First-principles data

compound & method & remark & result \\
\hline
N substituting for S in free-standing monolayer 1T-SnS$_2$ & rev-vdW-DF2 & a further charge may be stable & q at E$_F$ = E$_{VBM}$ + E$_g$/2 0.00 e \\
Ge on Sn's site in free-standing monolayer SnO & rev-vdW-DF2 & - & q at E$_F$ = E$_{VBM}$ + E$_g$/2 0.00 e \\
Ru_Mo point defect in suspended monolayer 2H-MoTe$_2$ & rev-vdW-DF2 & - & q at E$_F$ = E$_{VBM}$ + E$_g$/2 0.00 e \\
Ti on W's site beside O on Se's site in free-standing monolayer 2H-WSe2 & dielectric-dependent range-separated hybrid r2SCAN & - & q at E$_F$ = E$_{VBM}$ + E$_g$/2 -1 e; most positive stable charge state 1 e; q$_{min}$ (stable charge states) -2 e \\
N-site F substitutional in a freestanding hexagonal BN sheet & HSE06 & - & q at E$_F$ = E$_{VBM}$ + E$_g$/2 0.00 e; most positive stable charge state 0.00 e; q$_{min}$ (stable charge states) -1 e \\
carbon adatom on a free-standing trigonal-prismatic (2H) MoS$_2$ monolayer & r2SCAN+rVV10 & - & q at E$_F$ = E$_{VBM}$ + E$_g$/2 0.00 e \\
selenium adatom on a free-standing trigonal-prismatic (2H) MoSe$_2$ monolayer & rev-vdW-DF2 & - & q at E$_F$ = E$_{VBM}$ + E$_g$/2 0.00 e \\
vacancy of S in free-standing monolayer WSSe (Janus 2H) & r2SCAN+rVV10 & - & q at E$_F$ = E$_{VBM}$ + E$_g$/2 0.00 e \\
O-for-S substitution in a freestanding monolayer of GaS & dielectric-dependent range-separated hybrid r2SCAN & - & q at E$_F$ = E$_{VBM}$ + E$_g$/2 0.00 e; most positive stable charge state 0.00 e; q$_{min}$ (stable charge states) -1 e \\
Ge substituting for Sn in free-standing monolayer 1T-SnSe$_2$ & rev-vdW-DF2 & a further charge may be stable & q at E$_F$ = E$_{VBM}$ + E$_g$/2 0.00 e \\
Mo on Hf's site in free-standing monolayer 1T-HfSe2 & r2SCAN+rVV10 & - & q at E$_F$ = E$_{VBM}$ + E$_g$/2 -1 e \\
Cl on Se's site in free-standing monolayer MoSSe (Janus 2H) & dielectric-dependent range-separated hybrid r2SCAN & a further charge may be stable & q at E$_F$ = E$_{VBM}$ + E$_g$/2 1 e; most positive stable charge state 1 e; q$_{min}$ (stable charge states) -1 e \\
W on an outer site of N in free-standing monolayer WSi2N4 & dielectric-dependent range-separated hybrid r2SCAN & - & q at E$_F$ = E$_{VBM}$ + E$_g$/2 0.00 e; most positive stable charge state 0.00 e; q$_{min}$ (stable charge states) -1 e \\
Zn-for-Ga substitution in a freestanding monolayer of GaTe & HSE06 & - & q at E$_F$ = E$_{VBM}$ + E$_g$/2 -1 e; most positive stable charge state 1 e; q$_{min}$ (stable charge states) -1 e \\
single Hf vacancy in a freestanding 1T-HfS$_2$ monolayer & r2SCAN+rVV10 & - & q at E$_F$ = E$_{VBM}$ + E$_g$/2 0.00 e \\
lone Se adatom on free-standing phosphorene-like (puckered) monolayer SnSe & dielectric-dependent range-separated hybrid r2SCAN & - & q at E$_F$ = E$_{VBM}$ + E$_g$/2 0.00 e; most positive stable charge state 2 e; q$_{min}$ (stable charge states) -2 e \\
Y_W point defect in suspended monolayer 2H-WS$_2$ & dielectric-dependent range-separated hybrid r2SCAN & a further charge may be stable & q at E$_F$ = E$_{VBM}$ + E$_g$/2 -1 e; most positive stable charge state 1 e; q$_{min}$ (stable charge states) -2 e \\
Sb atom adsorbed on the surface of a freestanding 1T-ZrSe$_2$ monolayer & dielectric-dependent range-separated hybrid r2SCAN & - & q at E$_F$ = E$_{VBM}$ + E$_g$/2 1 e; most positive stable charge state 2 e; q$_{min}$ (stable charge states) -1 e \\
Au adatom on free-standing monolayer InSe & HSE06 & - & q at E$_F$ = E$_{VBM}$ + E$_g$/2 1 e; most positive stable charge state 1 e; q$_{min}$ (stable charge states) -1 e \\
vacancy of P in free-standing monolayer phosphorene & rev-vdW-DF2 & - & q at E$_F$ = E$_{VBM}$ + E$_g$/2 0.00 e \\
Cl_Te point defect in suspended monolayer 2H-WTe$_2$ & dielectric-dependent range-separated hybrid r2SCAN & - & q at E$_F$ = E$_{VBM}$ + E$_g$/2 1 e; most positive stable charge state 1 e; q$_{min}$ (stable charge states) -1 e \\
substitutional Ir on the Pd site in a freestanding pentagonal PdS$_2$ monolayer & dielectric-dependent range-separated hybrid r2SCAN & - & q at E$_F$ = E$_{VBM}$ + E$_g$/2 0.00 e; most positive stable charge state 1 e; q$_{min}$ (stable charge states) -1 e \\
lone H adatom on free-standing phosphorene-like (puckered) monolayer SnS & rev-vdW-DF2 & - & q at E$_F$ = E$_{VBM}$ + E$_g$/2 1 e \\
lone H adatom on free-standing phosphorene-like (puckered) monolayer GeS & HSE06 & - & q at E$_F$ = E$_{VBM}$ + E$_g$/2 1 e; most positive stable charge state 1 e; q$_{min}$ (stable charge states) -1 e \\
H atom adsorbed on the surface of a freestanding 1T-ZrS$_2$ monolayer & r2SCAN+rVV10 & - & q at E$_F$ = E$_{VBM}$ + E$_g$/2 1 e \\